First-principles data

| Compound | System | Theory | Remark | IR intensity per cell from the dynamic dipole normal to the surface [km/mol] |
|---|---|---|---|---|
| α-cristobalite SiO2(101) with 4.9 NH2 per nm² | band of the symmetric N-H stretch of weakly hydrogen-bonded NH2 bonded to Hf and Si (one mode per cell) at the reacting site after the step N-H* + HfCl4 → N-HfCl3* + HCl, 1.6 nm² cell | rev-vdW-DF2 | not checked against measurements; one of several forms of this termination; the product may have lower forms | 0.3 |
| bare Si(100), with buckled dimers (p(2×2)) | band of the symmetric C-H stretch of CH3 bonded to N (5 modes per cell) at the reacting site after the step HfCp(NMe2)3 → Hf(C5H5)(NMe2)2* + NMe2*, 1.2 nm² cell | PBEsol | not checked against measurements; the product may have lower forms | 74 |